| formula | symmetry | case | method | result |
|---|---|---|---|---|
| In5P3Sb2 | Imm2 | (001)-plane biaxial strain: +4.5%, cell clamped out of plane | GAM | energy difference ΔE with respect to the unstrained lattice 32.95 meV/atom; average in-plane normal stress (+ tensile, − compressive) 3.464 GPa |
| A15 Zr3Au | Pm-3n | -1.5% biaxial strain in the (111) plane | OFR2 | near-Fermi-level density of states (DOS, window half-width ≈ 0.2 eV) 1.030 states/eV per atom |
| Hf5Ir | C2/m | - | LDA | near-Fermi-level density of states (DOS, window half-width ≈ 0.2 eV) 1.052 states/eV per atom |
| CaCd | Pnma | - | HSE06 | near-Fermi-level density of states (DOS, window half-width ≈ 0.2 eV) 0.602 states/eV per atom; Hill-averaged shear modulus GH 14.58 GPa; Hill-averaged Young's modulus 37.41 GPa; Poisson's ratio (Voigt–Reuss–Hill average) 0.283; polycrystalline longitudinal elastic wave velocity vl 3.422 km s⁻¹; vt (polycrystal) 1.883 km s⁻¹ |